DFT results

[r2SCAN + SOC] TlAlTe2 (I4/mcm): valence-band spin-splitting energy = 0.00 meV, valence-band spin-splitting coefficient α = 0.00 eV Å, CB spin splitting = 0.00 meV, CB spin-splitting coefficient α = 0.00 eV Å
[r2SCAN+U shifted to the HSE06 gap] BeVSi2O6 (C2/c): refractive index na at 589 nm = 1.69, refractive index along the b axis at 589 nm = 1.70, refractive index at 589 nm normal to the ab plane = 1.72
[r²SCAN] Ti3NbMn2 (P4/mmm) (remark: metallic, and in good metals electrons carry most of the heat): B/G ratio = 2.59, longitudinal wave speed cL = 5.39 km s⁻¹, vt = 2.72 km s⁻¹, Debye sound velocity vD = 3.05 km s⁻¹, Debye temp. = 370 K, lower limit of lattice thermal conductivity = 1.0 W/(m·K)
[r2SCAN+rVV10] monoclinic La₄N₂SeS₂ (C2/m): bulk modulus B0 = 43 GPa
[r2SCAN+rVV10] Gd2ZnSb4 (P-4m2): calculated band gap with SOC = 0.00 eV
[r²SCAN] orthorhombic La₂AlSn (Amm2): elastic tensor component C11 = 106 GPa, elastic tensor component C12 = 36.4 GPa, elastic tensor component C13 = 25.8 GPa, elastic tensor component C22 = 85.7 GPa, elastic tensor component C23 = 36.7 GPa, elastic tensor component C33 = 109 GPa
[HSE06] monoclinic Mg₂GaSi (P2₁/m): calculated band gap Eg = 0.0 eV
[r²SCAN] monoclinic PbSe₂O₅ (P2₁/c): electron density-of-states effective mass = 4.0 m_e, effective DOS Nc (T = 300 K) = 2e+20 per cm³, energy separation between the two lowest conduction bands = 0.00 eV, valence-band hole effective mass = 1.9 m_e, hole density-of-states effective mass = 3.2 m_e, hole effective density of states (Nv) at room temperature = 1.4e+20 per cm³
[r²SCAN] monoclinic NaPrP₂S₆ (P2₁/c): CBM effective mass = 3.30 m_e
[r²SCAN] Pt4AgAu4 (I4/mmm): interband ε2 at 3 eV = 11, interband ε2 at 5 eV = 5.2
[r2SCAN+U] orthorhombic Rb₃MoF₈ (Cmc2₁): calculated minimum vertical gap between the valence and conduction bands = 1.76 eV
[r²SCAN] monoclinic Sc₆P₂SeS₃ (C2/m): N_3d(EF) of Sc in states/(eV·Sc atom) = 0.67, N_3p(EF) of P in states/(eV·P atom) = 0.048, N_4p(EF) of Se in states/(eV·Se atom) = 0.055, N_3p(EF) of S in states/(eV·S atom) = 0.050
[r²SCAN] orthorhombic CaAu₄Zn (Cmcm): interband ε2 at 0.5 eV = 84, interband ε2 at 0.75 eV = 59, interband ε2 at 1 eV = 46, interband ε2 at 1.25 eV = 31, interband ε2 at 1.5 eV = 22, interband ε2 at 2 eV = 11
[r²SCAN] tetragonal ScRh₂Si₂ (I4/mmm): interband ε2 at 3 eV = 11, interband ε2 at 5 eV = 7.9
[r2SCAN+rVV10] tetragonal LiGaSnSe₄ (I-4): in-plane (ab) electron effective mass = 0.29 m_e, electron effective mass me* along the c direction = 0.40 m_e
[r²SCAN] monoclinic LaTiOSe₂ (C2/m): bulk modulus B0 = 93 GPa
[r²SCAN] monoclinic KSrY(BO₃)₂ (P2₁/m): effective hole mass parallel to b = 1.2 m_e, m*h (∥ [101]) = 1.4 m_e, hole effective mass mh* at 14° to the [10−1] axis = 6.3 m_e
[r²SCAN] monoclinic RbK₂PuF₆ (P2₁/c): atomic volume = 20 A^3/atom
[r2SCAN+rVV10] tetragonal Ra₄Fe₂S₄I₅ (I4/m): Bader partial charge averaged over Ra sites = 1.55 e, Bader partial charge averaged over Fe sites = 1.00 e, Bader partial charge averaged over S sites = -1.09 e, Bader partial charge averaged over I sites = -0.77 e
[r2SCAN+rVV10] tetragonal ErW(CN)₈·4H₂O (P4/nmm): atomic volume = 14 A^3/atom
[r2SCAN+U] monoclinic CuMnRuO₆ (C2/c): intraband plasma frequency = 0.40 eV, Fermi-surface rms average of vF = 0.84 ×10⁵ m/s, ρ0λ product = 288 ×10⁻¹⁶ Ω m², lowest Drude plasma frequency = 0.21 eV, plasma frequency along the direction where it is highest = 0.59 eV, resistivity–mean free path product along the best axis = 141 ×10⁻¹⁶ Ω m²
[r²SCAN] Pd4Pt5Zn2 (C2/m): DOS(EF) = 1.10 per eV per atom
[r²SCAN] tetragonal Ba₄Mg₃Al (P4/mmm): N_5d(EF) of Ba in states/(eV·Ba atom) = 0.91, N_3p(EF) of Al in states/(eV·Al atom) = 0.93
[r²SCAN] orthorhombic YMgAl₃ (Cmcm): mean Y Bader volume = 16.6 Å^3, mean Mg Bader volume = 7.6 Å^3, mean Al Bader volume = 26.3 Å^3